Computed values

formula & symmetry & system & functional & result \\
\hline
Sr$_2$ZrNbO$_6$ & I4/m & - & AM05 & mean atomic volume 13 A^3/atom \\
Pb$_2$ZrTiO$_6$ & Pmm2 & - & PBE & mean atomic volume 14 A^3/atom \\
MgCdGe$_2$P$_4$ & I$\bar{4}$ & (001) plane strained biaxially by -1.2% & HSE06@PBE & computed bandgap 2.2 eV \\
ordered GaSe$_{0.75}$S$_{0.25}$ & P3m1 & (0001) plane strained biaxially by -3.6% & PBE+D3(BJ) & ΔE vs. the undeformed cell 24.96 meV/atom; average in-plane stress (tensile positive) -4.856 GPa \\